Simulation summary

With r2SCAN on HSE06 geometries, we obtain for the oxygen-tin pair (O$_\text{i}$–Sn$_\text{Hf}$) in baddeleyite-type HfO$_2$ (charge +1, spin 1/2, about C1 symmetry, nucleus: O with 1 Sn at 2.05 Å and 2 Hf at 2.07 to 2.15 Å, 3.3 Å from the atom with the most spin) (remark: in a test radical the isotropic part was over 25% off the all-electron value) an isotropic ¹⁷O hyperfine coupling a of -5.04 MHz and an axial ¹⁷O hyperfine coupling b (A∥ = a + 2b) of -2.54 MHz.
Calculations on an N atom (bonded to H, C and N; donating an H bond to O) of intact adsorbed 1,2,4-triazole on OH-terminated anatase TiO$_2$(001) (4.7 terminal OH nm⁻²) (surface coverage 0.78 nm⁻²) with HSE06 ΔSCF on r2SCAN+rVV10 geometries (remark: not checked against measurements; the real surface's full reconstruction is left out) yield a core-level N 1s binding-energy shift (relative to N bonded to H, C and N in gaseous triazole) of -0.70 eV.
Calculations on gaseous AsOI2 (name: diiodooxoarsenic) with binary-encounter-Bethe (BEB) theory on G0W0 levels//ωB97X-D3(BJ) (remark: not checked against measurements) yield an electron-impact ionization rate coefficient (Maxwellian electrons, kT = 2 eV) of 6.4e-16 m³/s, an electron-impact ionization rate coefficient (Maxwellian electrons, kT = 3 eV) of 4.9e-15 m³/s, an electron-impact ionization rate coefficient (Maxwellian electrons, kT = 5 eV) of 2.9e-14 m³/s and an electron-impact ionization rate coefficient (Maxwellian electrons, kT = 10 eV) of 1.3e-13 m³/s.
Calculations on the reaction Al(Me-amd)I* → AlI* + Me-amd* on Al-terminated NiAl(100) (Me-amd: N,N'-dimethylacetamidinate) with harmonic transition-state theory on optB88-vdW//rev-vdW-DF2 (remark: the same calculation in rev-vdW-DF2 missed its lab check on barriers; a lower minimum than the products' lies just after the saddle) yield a log10 of the backward rate constant in s⁻¹ (300 °C, per site at unit coverages) of 5.8.
With PBEsol, we obtain for N diffusion along the Σ3 (111)[1-10] symmetric tilt grain boundary in fcc Cu (remark: the same calculation in r2SCAN missed its lab check) a segregation energy from its most stable site in bulk Cu (negative if bound) of -0.09 eV.
Calculations on the recoil ejection of SiO from the surface of β-Si$_3$N$_4$(10$\bar{1}$0) (bare, then 2 N exchanged for 3 O, 3.0/nm²) (outward-normal kick to the whole SiO group incl. shared ligands, 2 Si-N, 1 Si-O and 1 O-Si bonds to the surface, Si 0.88 Å below the highest atom, 1.32 nm² cell, 0 K, one trajectory, 13.9 eV recoil, departing fragment = kicked atoms plus ligands that stayed on them, minus any that broke away) with r2SCAN molecular dynamics yield a magnetic moment within the departing fragment's atomic spheres (at 118.66 fs) of 0.00 μB.
With HISS, we obtain for substitutional vanadium on the gallium site in GaSb-I (spin state with total moment 2 μB for defect charge 0 and 3 μB for defect charge -1) (remark: such values missed their lab check) a vertical emission energy if radiative (electron capture at charge 0) of 0.55 eV, a vertical photoionization energy (electron release from charge -1) of 0.82 eV, a vertical emission energy if radiative (hole capture at charge -1) of 0.26 eV and a vertical photoionization energy (hole release from charge 0) of 0.52 eV.
Calculations on an O atom (bonded to 2 In, 1 Ga and 1 Zn; 3.45 Å from the defect) at an O vacancy holding one H (charge +1; as H on metal; the missing O was bonded to 2 In and 2 Ga; nearest metals In at 2.1 Å, Ga at 2.2 Å, Ga at 2.4 Å, In at 2.5 Å and Zn at 2.9 Å) in In-Ga-Zn oxide (amorphous, 2:3:1 metal atomic ratio) with HSE06 on r2SCAN geometries (remark: such values missed their lab check; a learned potential made the glass) yield a quadrupole coupling C_Q of ¹⁷O of -2.49 MHz.
Calculations on the reaction W-O + H2O → W-OH + H-O of one molecule with one W-O bond in glassy WO$_3$ (one site chosen for a low-lying TS, d(W–O) = 1.76 Å, ∠W–O–W = 126°, 5 O on the attacked W, 2 W on the leaving O) with r2SCAN+rVV10 (remark: barely checked against measurements; a learned potential made the glass; other bonds change too; its cells are open ones, with large voids; probably about 0.2 eV too low, to judge by coupled cluster on molecules; the search is unsure in glasses with a metal) yield a transition-state energy (relative to the free gas and the empty glass) of -0.41 eV and an activation barrier (from the molecule's lowest state beside the bond) of 0.38 eV.
Calculations on an O atom (neighbours Ga at 1.90 Å (which has 4 O), Zn at 1.96 Å (4 O), In at 2.13 Å (5 O), Zn at 2.14 Å (4 O); 2.1 Å from the defect) at an O vacancy (charge +2; the missing O was bonded to 1 Ga and 2 Zn; nearest metals Zn at 2.0 Å, Ga at 2.1 Å, Zn at 2.3 Å, In at 3.5 Å and Ga at 3.6 Å) in amorphous In-Ga-Zn oxide (In:Ga:Zn = 4:2:3) with r2SCAN with a full core hole (remark: such values missed their lab check; a learned potential made the glass) yield a shift of the onset of the O K-edge absorption (relative to the same atom without the defect) of 0.97 eV and a shift of the centroid of the O K-edge absorption (relative to the same atom without the defect) of -0.35 eV.
With harmonic transition-state theory on RPBE//rev-vdW-DF2, we obtain for the reaction Hf(MeCp)2(NH2)* → Hf(MeCp)2(NH)* + H* on Hf/N-terminated HfN(100) (remark: an adsorbate's ring lies on the surface, and has nearly left its metal) a log10 of the backward rate constant in s⁻¹ (300 °C, per site at unit coverages) of -5.2.
Calculations on the intermediate of the aqueous Al(OH)$_2$(H$_2$O)-PH$_2$ + OH⁻ reaction (Al–P cleavage, AlP cluster model) (3 further explicit waters, etchant at 1 mol/L, hydrolysis; at this point: with the bond broken and no new group other than water on the metal) with B3LYP-D4/C-PCM yield a Al-P distance (bond to the leaving group) of 4.132 Å.
Calculations on Pca2₁ HfO$_2$ with Mg on 6.25% and Mo on 6.25% of the cation sites (fully relaxed, single Hf$_{28}$Mg$_2$Mo$_2$O$_{64}$ SQS) with r2SCAN+rVV10 yield an effective coordination number of O of 3.3 and a mean bond length of O of 2.107 Å.
With PBEsol on HSE06 geometries, we obtain for Al on Ga's site next to Be on Ga's site in wurtzite GaN (P63mc) (charge 0, spin 1/2, about Cs symmetry, nucleus: N with 1 Al at 1.90 Å and 3 Ga at 1.96 Å, 2.91 Å from the atom with the most spin) an isotropic ¹⁴N hyperfine coupling a of 2.87 MHz, an axial ¹⁴N hyperfine coupling b (A∥ = a + 2b) of 2.62 MHz, a quadrupole coupling eQVzz/h of ¹⁴N of -0.69 MHz and a net spin on the atom (in its Voronoi cell) of 0.048 electrons.
With r2SCAN, we obtain for an O atom (bonded to 3 In and 1 Ga; 2.34 Å from the defect) at an O vacancy (charge 0; the missing O was bonded to 2 In and 2 Ga; nearest metals In at 1.8 Å, Ga at 1.8 Å, In at 2.1 Å, Ga at 2.3 Å and Ga at 3.7 Å) in amorphous In-Ga oxide (In:Ga = 2:1) (remark: such values missed their lab check; a learned potential made the glass) a quadrupole coupling C_Q of ¹⁷O of 3.81 MHz and a field-gradient asymmetry η of 0.62.
With r2SCAN molecular dynamics, we obtain for the recoil ejection of InF from the surface of initially bare amorphous InGaZnO4, then modified (O replaced by 2 F: 0.9 per nm²) (kick along the outward normal to the group InF as a whole with ligands that it shared with its neighbours, which has 3 In-O and 1 F-Ga bonds to the surface and whose In lies 1.10 Å below the highest atom, 1.16 nm² cell at 0 K, one trajectory after a recoil of 13.1 eV) (remark: a learned potential made the glass) a rise of the InF (at 13.51 fs) of 0.570 Å, a rise of the InF (at 24.61 fs) of 1.01 Å, a rise of the InF (at 39.52 fs) of 1.53 Å, a rise of the InF (at 55.83 fs) of 2.01 Å, a rise of the InF (at 78.43 fs) of 2.56 Å and a rise of the InF (at 102.43 fs) of 3.05 Å.
Calculations on substitutional mercury on the indium site in bixbyite In$_2$O$_3$ (#206) (charge 0, spin 1/2, on the In site with 6 O at a mean 2.19 Å, about C2 symmetry, nucleus: In with 6 O at 2.13 to 2.23 Å, 2.21 Å from the atom with the most spin, mean of 2 alike) with r2SCAN on HSE06 geometries yield a quadrupole coupling eQVzz/h of ¹¹⁵In of 112 MHz and a net spin on the atom (in its Voronoi cell) of 0.000 electrons.
Calculations on C on Si's site next to S on C's site in 4H-SiC (P63mc) (4H polytype, charge +1, spin 1/2, on the hexagonal site of C and the quasi-cubic site of Si, about Cs symmetry) with r2SCAN on HSE06 geometries yield a net spin on all the C atoms of 0.70 electrons, a net spin on all the S atoms of 0.04 electrons and a net spin on all the Si atoms of 0.25 electrons.
With r2SCAN, we obtain for a V_O–H pair near the Al$_2$O$_3$/Al$_{0.25}$Ga$_{0.75}$N(0001) heterointerface (a-Al$_2$O$_3$/Al$_{0.25}$Ga$_{0.75}$N(0001) Ga-face, interface 1, 0.8 Å into the a-Al$_2$O$_3$) (remark: one site in one model; a nearby site is lower; a lower state of another sort isn't counted; a lower structure may be missing; not checked against measurements) a passivation reaction energy (negative if exothermic) exchanging atoms with H2 molecules (Fermi level at mid-gap of Al0.25Ga0.75N) of -0.89 eV.
With optB88-vdW//rev-vdW-DF2, we obtain for *MoO$_2$I$_2$ + *H → *MoO$_2$I + *HI on Mo(111) (remark: the same calculation in rev-vdW-DF2 missed its lab check; a bond is so stretched that an adsorbate may be little more than its pieces; no saddle, and the path may rise further; the top lies below the separated reactants or products) an energy of the proposed path's top above the separately adsorbed reactants of 2.24 eV.
With TASK, we obtain for V_C near the interface of SiO$_2$ on the 4H polytype of SiC, (1$\bar{1}$00) face (on the 4H-SiC side, 2.0 Å from interface 1, site with 4 Si nearest neighbors) (remark: one site in one model; the defect moves or rebonds away from this site; includes a wider rearrangement of the stack; the same calculation in HSE06 missed its lab check) an effective correlation energy U (charge +1) of 0.32 eV.
With r2SCAN+rVV10, we obtain for a wurtzite ZnO(0001) film sandwiched between Ta-terminated TaC(111) electrodes under short-circuit conditions (thickness 8 cation planes, NaCl-type TaC strained to the film, monodomain) (remark: not checked against measurements) a mean out-of-plane polar cation-anion offset in the bulk of 0.63 Å.
Calculations on SiH$_3$CH$_3$(ads) → CH$_3$(ads) + SiH$_3$(ads) on Si-terminated MoSi$_2$(112) (tetragonal phase) precovered with 6.5×10¹⁴ Br atoms/cm² (simulation cell of 1.24 nm² in the surface plane) with harmonic transition-state theory on r2SCAN+rVV10//rev-vdW-DF2 (remark: the same calculation in rev-vdW-DF2 missed its lab check on clean surfaces' barriers; the surface itself rearranges; the layer has a lower arrangement that the search missed; the layer rearranges into a higher form than its reference, and a lower one may exist) yield a log10 of the forward rate constant in s⁻¹ (200 °C) of -15.2, a log10 of the forward rate constant in s⁻¹ (300 °C) of -10.7 and a log10 of the forward rate constant in s⁻¹ (400 °C) of -7.6.
Calculations on the recoil ejection of O from the surface of bare wurtzite ZnO(10$\bar{1}$0) (O on top of the slab, bound to the surface by 3 O-Zn bonds, kicked 50° off the outward normal along a random unobstructed azimuth, 1.34 nm² lateral cell, 0 K) with HSE06 on r2SCAN geometries (remark: not checked against measurements) yield a frozen-atom removal energy (to take neutral O far away with every atom frozen) of 6.00 eV.
With r2SCAN, we obtain for Sc on Nb's site in NbSi2 (P6222) (remark: not checked against measurements) a solution energy (against bulk Sc and bulk Nb) of 0.57 eV.
Calculations on O on As's site near the interface of Al2O3 on As-terminated In0.5Ga0.5As(001) (4.4 Å into the In0.5Ga0.5As from interface 1, the upper As-terminated (001) face of In0.5Ga0.5As against Al2O3, at a site bonded to 2 Ga + 2 In, Fermi level at the VBM of In0.5Ga0.5As, against O2 molecules and grey As) with HISS (remark: one site in one model; not checked against measurements) yield a formation energy (charge +1) of -0.64 eV and a formation energy (charge 0) of 0.15 eV.
Calculations on a surface Ge atom (bonded to O and 2 Ge, and to O of the adsorbate; 1.6 Å below the adsorbate-free surface's top heavy atom) beside reacted RuO4 (turned into HO4Ru (with H from the slab, on Ge)) on Ge(100)-(2×1) slab with one OH at the same end of every dimer in a row and one H at the opposite end (surface coverage 0.78 nm⁻²) with r2SCAN on r2SCAN+rVV10 geometries (remark: other products may be lower) yield a Bader charge of Ge (ground state) of 1.19 e and a Bader charge of Ge (with the core hole, counting its charge) of 1.11 e.
With LC-ωPBE-D3(BJ)/SMD//B3LYP-D4, we obtain for Ge-Si bond oxidation in SiGe (modeled as a Ge(OH)$_3$-SiH$_3$ cluster) by peracetic acid (PAA) in aqueous solution (3 additional explicit waters, etchant concentration 1 mol L⁻¹, via a stepwise oxidation mechanism, not the lowest route located) (remark: this method missed its lab check; ωB97M-V's barriers for Ge and SiGe are far above those from measured etch rates) a Gibbs energy barrier at 25 °C (largest rise from the reactants or any minimum reached first) of 81.6 kJ/mol.
With PBEsol on r2SCAN+rVV10 geometries, we obtain for a free-standing (100) film of 6 cation layers cut from polar orthorhombic (Pca21) ZrO2 (polar axis c, 1×2 cell, bare, doped with 1 N for O and 1 F for O per 51 Å² cell, dopants in the outermost cation layer) (remark: the same calculation in r2SCAN+rVV10 missed its lab check; the doped film is only metastable with the dopants in the middle) a segregation energy from the film's middle (negative if favorable) of -0.825 eV per N.
With rev-vdW-DF2, we obtain for OH adsorption on the pristine WC(0001) slab with W termination (1.14 intact molecules per nm²) (remark: the same calculation in r2SCAN+rVV10 missed its lab check; at best metastable, as a reacted form is lower in r2SCAN+rVV10) an adsorption energy (negative if bound) of -4.82 eV.
With ωB97M-V//ωB97X-D3(BJ), we obtain for the gas-phase protolysis Al(N(CH$_3$)$_2$)3 + CH$_3$SH → Al(N(CH$_3$)$_2$)2(CH$_3$S) + HN(CH$_3$)$_2$ a Eckart tunneling factor at the highest transition state (100 °C) of 1, a Eckart tunneling factor at the highest transition state (200 °C) of 1, a Eckart tunneling factor at the highest transition state (300 °C) of 1 and a Eckart tunneling factor at the highest transition state (400 °C) of 1.
Calculations on an O atom (bonded to 4 Zn; 3.21 Å from the defect) at an O vacancy holding one H (charge -1; as H on metal; the missing O was bonded to 1 Ga and 2 Zn; nearest metals Ga at 1.5 Å, Zn at 1.5 Å, Zn at 1.9 Å, Zn at 3.1 Å and Zn at 3.2 Å) in amorphous gallium zinc oxide with an atomic Ga:Zn ratio of 1:5 with r2SCAN (remark: such values missed their lab check; a learned potential made the glass; it may ionize in a larger cell; metals trap two of the electrons, and in HSE06 such forms are almost never as stable as charge +1) yield a quadrupole coupling C_Q of ¹⁷O of 1.73 MHz and a field-gradient asymmetry η of 0.78.